DFT results

Calculations on antifluorite Mg2Ge (-1% biaxial strain in the (111) plane) with DFT-LDA (remark: doubtful: the gap is so narrow that the bands may be crossed or inverted) yield a calculated band gap of 0.07 eV. In the lab, unstrained Mg2Ge (Fm-3m) shows a band gap of 0.55 eV (polycrystal, thermal gap, extrapolated to 0 K).
Calculations on Ag2SiSe3 [Cc, #9] with r²SCAN yield an effective mass of electrons of 0.23 mₑ.
With MACE-MPA-0 (machine-learned potential), we obtain for CoRhNi10 [I4/mmm, #139] (+2.25% shear strain between [001] and [110]) a strain-induced change in total energy of 2.444 meV atom⁻¹ and a shear stress τ of 3.090 GPa.
With SevenNet-0 (machine-learned potential), we obtain for Mn4FeAl2O [P-3m1, #164] (remark: doubtful: it relaxed to a cell whose proportions differ from the given one's by over 8%) a volume of 12.9 Å^3/atom.
With WC, we obtain for KAsNb2O6 [Amm2] (at 6 GPa) a density of states within about 0.2 eV of the Fermi energy of 0.405 states/eV per atom.
With mBEEF, we obtain for Ni2GeO4 [Fd-3m, #227] a largest single-site spin moment (m_max) of 1.669 μB and a median photon energy hν for optical transitions of 7.899 eV. In the lab, Ni2GeO4 (Fd-3m) shows an ordered moment of 2.2 μB (spinel, for Ni, neutron diffraction).
With HSE, we obtain for Zr4FeIr3 [I4/mmm, #139] a density of states within about 0.2 eV of the Fermi energy of 0.361 states/eV per atom, a DOS spin polarization near EF of 5.80 % and a largest single-site spin moment (m_max) of 2.609 μB.
Calculations on MoCr8 [I4/mmm, #139] with PET-OMat-S (machine-learned potential) yield an elastic modulus C44 of 93.00 GPa, a ν_VRH of 0.270, a speed of sound (longitudinal, polycrystalline) of 6.765 km s⁻¹, a transverse wave speed cT in a polycrystalline solid of 3.799 km s⁻¹ and a Debye temperature (elastic) of 548.4 K.
Calculations on BrI [Cmcm, #63] with rev-vdW-DF2 (remark: doubtful: it relaxed to a cell whose proportions differ from the given one's by over 8%) yield an effective mass of electrons of 0.74 mₑ.
Calculations on MgMnTeO6 [P312, #149] (at 2 GPa) with DFT-LDA (remark: not the ground state) yield an effective mass of electrons of 0.89 mₑ.
Calculations on Ag3PS4 [Pmn21] (-1.2% uniaxial strain along [010]) with GLLB-SC yield an orientationally averaged effective hole mass (harmonic average) of 0.902 mₑ.
Calculations on VTa2TiN4 [P3m1, #156] with rSCAN yield a density of states within about 0.2 eV of the Fermi energy of 0.399 states/eV per atom.